* Si–Si bond cleavage in the silicon cluster model SiHF$_{2}$-SiH$_{3}$ by HF$_{2}$⁻ in the presence of NH$_{4}$⁺ in aqueous solution, reactants plus 3 explicit H2O, preformed etchant complex conc. 1 M, associative mechanism: ωB97M-V/SMD//B3LYP-D4 (remark: this method missed its lab check) electronic reaction energy from the separated reactants to the third intermediate, bond broken, new group on the center -28.6 kJ mol⁻¹, E(TS4) − E(separated reactants), 2 H transfers -24.2 kJ mol⁻¹, E$_{elec}$(PC) rel. to isolated reactants -193.8 kJ mol⁻¹
* aqueous-phase rupture of the Si–O linkage by the HF$_{2}$⁻ ion in zirconium silicate modeled as the cluster SiF$_{3}$-OZr(OH)$_{3}$, plus 3 explicit H2O, etchant conc. 1 M, proceeding associatively: ωB97M-V/SMD//B3LYP-D4 (remark: this method missed its lab check; includes the metal's uptake of water; the metal may hold too few waters; forms with a further bridge, which can be much lower, were left out) electronic energy of the third intermediate (an adduct) with respect to the isolated reactants -180.7 kJ mol⁻¹, electronic energy change from the isolated reactants to the fourth TS (cleavage of the silicon–oxygen bond) -113.4 kJ mol⁻¹, E$_{elec}$(PC) rel. to isolated reactants -130.9 kJ mol⁻¹
* cleavage of the Si–N bond of the silicon nitride cluster model SiF$_{3}$-NHSiH$_{3}$ by HF in aqueous solution, plus 2 explicit H2O, etchant conc. 1 M, proceeding associatively: ωB97M-V/SMD//B3LYP-D4 (remark: this method missed its lab check) electronic energy of the third intermediate (an adduct) with respect to the isolated reactants -123.4 kJ mol⁻¹, E$_{elec}$(PC) rel. to isolated reactants -128.1 kJ mol⁻¹
* reaction of H$_{2}$O$_{2}$ with SiF$_{3}$–OSiH$_{3}$ (model compound for SiO$_{2}$) in water that cleaves the Si–O linkage but not the reagent's O–O bond, plus 3 explicit H2O, etchant conc. 1 M, proceeding associatively: ωB97M-V/SMD//B3LYP-D4 (remark: this method missed its lab check) electronic energy of the third intermediate (an adduct) with respect to the isolated reactants -26.0 kJ mol⁻¹, electronic energy change from the isolated reactants to the fourth TS (cleavage of the silicon–oxygen bond) -2.8 kJ mol⁻¹, E$_{elec}$(PC) rel. to isolated reactants -16.5 kJ mol⁻¹